[PBEsol] orthorhombic Ta₃Nb₃Pt₂ (Pmm2): lowest zone-center optical phonon frequency (negative if imaginary) = 66.57 cm^-1
[PBEsol] rhombohedral MgCaSe₂ (R3m): conduction-band effective mass = 0.23 m_0
[r2SCAN] tetragonal LaNiGa₃ (I4mm): formation energy = -0.67 eV per atom
[HSE06+D3(BJ)] triclinic PN₂Cl₅ (P1): mean atomic volume = 27.1 Å³ per atom
[r2SCAN] tetragonal Ti₄WC₄ (I4/m): D(E) averaged from about 0.2 eV below to about 0.2 eV above EF = 0.412 states/eV per atom
[TM] monoclinic MgZnO₂ (C2/m), -1% uniaxial strain along [010]: theoretical E_gap = 2.28 eV [experiment: Mg0.5Zn0.5O (alloy): band gap 4.5 eV (film)]
[SCAN0] tetragonal CsCaP (P4/nmm), -0.5% biaxial strain in the (001) plane: theoretical E_gap = 3.21 eV
[r2SCAN-L] tetragonal RuPtNiAl₃ (P4mm): theoretical E_gap = 0.00 eV
[PBEsol] PdTe2 (P-3m1): lowest zone-center optical phonon frequency (negative if imaginary) = 81.13 cm^-1
[r2SCAN] BaSrZnO2Br2 (Cm): ρ = 4.854 g cm⁻³, avg. NN distance rNN = 2.399 Å, a = 11.66 Å, cell length b = 4.125 Å, c-axis length = 8.064 Å, angle β between the conventional lattice vectors a and c = 121.7 deg
[HSE06] LiNbO3-type MgSiO₃, at 1.5 GPa: theoretical E_gap = 7.61 eV [experiment: MgSiO3 (enstatite, Pbca) at ambient pressure: band gap 8.8 eV (300 K, normal-incidence specular reflectance)]
[HSE06] Cs2AgSb (Cmcm): theoretical E_gap = 1.75 eV
[r2SCAN+rVV10] hexagonal MoVSe₄ (P6̄m2): ρ = 6.217 g cm⁻³, avg. NN distance rNN = 2.509 Å, a = 3.318 Å, c-axis length = 12.96 Å, average distance from the Se site to its 3 nearest neighbors = 2.509 Å
[HSE06] GaZrN2 (C2/m): theoretical E_gap = 0.00 eV
[PET-OMat-S (machine-learned potential)] orthorhombic Mg₂OS (Pmmn), +1.6% biaxial strain in the (001) plane: mean atomic volume = 14.5 Å³ per atom
[PBEsol+SOC] cubic WFeCoSi (F4̄3m), on the lattice of NbFeCoSi: net spin moment = 0.62 μB per atom
[SevenNet-l3i5 (machine-learned potential)] trigonal RbGeSbBr₆ (P312), +2% uniaxial strain along [0001]: mean atomic volume = 40.6 Å³ per atom
[r2SCAN] trigonal Ag₃Ga₂ (P3̄m1): mean atomic volume = 18.1 Å³ per atom
[SevenNet-l3i5 (machine-learned potential)] orthorhombic Pd₆In₃Hf₂Ga (Cmmm): formation energy = -0.64 eV per atom
[optB88-vdW] orthorhombic Si₂Te (Cmcm), at 8 GPa: theoretical E_gap = 0.00 eV
[GLLB-SC] diamond (C), -1.2% biaxial strain in the (110) plane: theoretical E_gap = 5.17 eV [experiment: unstrained C (diamond, Fd-3m): band gap 5.4 eV (0 K)]
[r2SCAN] tetragonal MgPd₂Ga (P4/mmm): lowest zone-center optical phonon frequency (negative if imaginary) = 112.4 cm^-1
[PET-OMat-S (machine-learned potential)] orthorhombic MgHg₂SSe₂ (Cmc2₁): lowest zone-center optical phonon frequency (negative if imaginary) = 23.15 cm^-1, average lattice thermal conductivity at 300 K = 0.597 W/(m K), average lattice thermal conductivity of the isotopically pure crystal at 300 K = 0.600 W/(m K)
[PBEsol] WMoRu2 (Pmmm): D(E) averaged from about 0.2 eV below to about 0.2 eV above EF = 1.033 states/eV per atom, average electron speed at the Fermi level = 4.886 10⁵ m/s, Voigt–Reuss–Hill shear modulus = 135.7 GPa, Young's modulus E in the Hill approximation = 356.4 GPa, Poisson's ratio (Hill) = 0.313, polycrystalline longitudinal elastic wave velocity vl = 6.007 km s⁻¹